Calculated properties

N/Cu(100), least tightly bound of 6 adsorbed N per cell (10.2 per nm²), on its energetically most favorable site, with the others kept on the surface
functional: rev-vdW-DF2
remark: metastable, as a structure with two adatoms bonded lies lower
magnitude of the largest host-atom displacement from all N in the simulation cell: 0.55 Å
host deformation energy E_def (per cell, all N atoms combined): 2.82 eV

gas-phase dissociative ionization e⁻ + SiF3(NHtBu) → SiF3 + NHtBu⁺ (rearranged) + 2 e⁻
functional: CCSD(T)//ωB97X-D3(BJ)
remark: not checked against measurements
thermochemical onset at 0 K: 9.96 eV

Σ5 (210)[001] symmetric tilt GB in CsCl-type RuAl with Mn on Al sites, 2.51 at/nm² of solute
functional: PBEsol + Landauer transport
remark: the same calculation in r2SCAN missed its lab check on pure metals' clean boundaries; what a magnetic solute adds depends strongly on the functional; may not be converged
added area-specific resistance vs. the undoped boundary: 0.19 fΩ m²
specific resistance: 1.89 fΩ m²
R̄: 71.7 %
G/A (Landauer): 0.3794 ×10¹⁵ S/m²

GaAs (gallium monoarsenide) (space group F-43m, cubic), Si substituting for Ga at the As core of the full 60° dislocation, Burgers vector 1/2⟨110⟩, line along ⟨110⟩, glide plane (111), core structure: glide set, with a 5/7 ring and a single period, one defect per 16.0 Å of line
functional: HSE06 on r2SCAN geometries
remark: the same calculation in r2SCAN missed its lab check in Si; includes the potential of a charged line, which depends on the cell
defect–dislocation interaction energy at defect charge q = +1, with attraction counted as positive: 0.55 eV